Within HSE06 hybrid DFT, In on P's site in zinc-blende InP [F-43m] (charge +3, spin 1/2, about Cs symmetry, nucleus: P with 4 In at 2.56 to 2.60 Å, 3.31 Å from the atom with the most spin, mean of 2 alike) (remark: this charge is never the stable one; the isotropic part lacks core polarization) is found to have a ³¹P A-tensor principal component of least magnitude of 85.7 MHz, a middle principal phosphorus-31 HFC value by magnitude of 87.6 MHz and a ³¹P principal hyperfine coupling constant (largest in magnitude) of 165 MHz.
The reaction O-BCl(OH)* + H2O → O-B(OH)2* + HCl (co-reactant's ligand exchange; following O-H* + BCl3 → O-BCl2* + HCl and then O-BCl2* + H2O → O-BCl(OH)* + HCl; the grafted B is bonded to one O of the surface) on SiO<sub>2</sub>(101) (α-cristobalite, 4.9 single silanols/nm²) (computational cell spanning 1.63 nm^2) was studied in transition-state theory on HSE06-D3(BJ)//r²SCAN+rVV10 (remark: r2SCAN+rVV10 missed its lab check on barriers), where its log10(k<sub>f</sub>/s⁻¹) at 300 °C starting from the adsorbed pre-reaction complex equals 8.8 and its log10(k<sub>f</sub>/s⁻¹) at 400 °C starting from the adsorbed pre-reaction complex equals 9.3.
An O atom (bonded to 2 Ga and 1 Zn; 3.07 Å from the defect) at interstitial H (charge +1; as a hydroxyl; nearest metals Ga at 2.4 Å, Ga at 2.5 Å, Ga at 2.5 Å, Zn at 3.0 Å and Ga at 3.1 Å) in a-Ga-Zn-O (cation ratio Ga:Zn = 5:1) was studied in r2SCAN meta-GGA (remark: such values missed their lab check; a learned potential made the glass), where its C_Q(¹⁷O) equals 4.78 MHz and its EFG asymmetry parameter η equals 0.36.
An O atom (bonded to 3 Zr at 2.02 to 2.21 Å; 2.3 Å from the defect's centre; 0.7 Å into the amorphous ZrO2 from the interface) at an O vacancy (charge 0; 1.8 Å into the amorphous ZrO2 from the interface) in a stack of amorphous ZrO<sub>2</sub>/amorphous Al<sub>2</sub>O<sub>3</sub> heterostructure was studied in HSE06 ΔSCF (remark: atoms' shifts narrowly missed their lab check; one small model of the interface), where its O 1s CLS vs. the same atom with the defect absent equals 0.07 eV.
Within ωB97M-V on a saddle from the learned potential OrbMol-v2, the gas-phase protolysis Rh(C2H4)2(acac) + HI → Rh(C2H4)2I + Hacac (Hacac: acetylacetone (enol), acac: acetylacetonate) (remark: not checked against measurements; DFT didn't confirm this saddle) is found to have an E<sub>el</sub>(TS) − ΣE_el(isolated reactants) for the singlet path of 9.1 kJ/mol.
Within HSE06 hybrid DFT, defect complex of an oxygen vacancy and an added fluorine atom near the a-HfO<sub>2</sub>/a-In<sub>3</sub>GaZn<sub>2</sub>O<sub>8</sub> heterointerface (within non-crystalline HfO<sub>2</sub>, 2.0 Å from interface no. 1) (remark: one site in one model; a lower structure may be missing; not checked against measurements) is found to have a F binding energy relative to interstitial F 5.7 Å into a-HfO<sub>2</sub>, positive if bound, E<sub>F</sub> at the VBM of a-In<sub>3</sub>GaZn<sub>2</sub>O<sub>8</sub> of 0.23 eV.
Within r²SCAN+rVV10, the band of the O-H stretch of OH bonded to Ga and Si (one mode per cell) at the reacting site after the step O-SiH2(NHtBu)* + H2O → O-SiH2(OH)* + tBuNH2 (earlier: SiH2(NHtBu)2 binds at O-H and loses NHtBu as tBuNH2) on amorphous InGaZnO<sub>4</sub> surface with 6.9 OH groups per nm² (slab model with a cell area of 1.2 nm²) (remark: not checked against measurements; one small patch, and a learned potential made the glass; the product may have lower forms) is found to have an out-of-plane IR intensity per cell of 36 km/mol.
Within ωB97M-V/SMD//B3LYP-D4, aqueous Si-Ge scission with HF<sub>2</sub>⁻ as the etching species (Si(OH)<sub>3</sub>-Ge(GeH<sub>3</sub>)<sub>3</sub> cluster for SiGe) (extra explicit waters: 3, etchant: 1 M, mechanism: associative) (remark: this method missed its lab check) is found to have a ΔG(separated reactants → reactant complex) at 25 °C of 1.2 kJ/mol, a ΔG‡(TS1) vs. separated reactants (Si–F formation, 25 °C) of 50.7 kJ/mol, a Gibbs free energy of the first intermediate (adduct) relative to the separated reactants at 25 °C of 21.2 kJ/mol, a ΔG<sub>TS2</sub> relative to the free reactants (Si-Ge breaking, T = 25 °C) of 25.7 kJ/mol, a free energy of intermediate 2, with the bond cleaved and a new group on the centre, relative to the isolated reactants at 25 °C of -10.0 kJ/mol and a Gibbs free energy change at 25 °C from the separated reactants to the third transition state (3 H transfers) of 18.8 kJ/mol.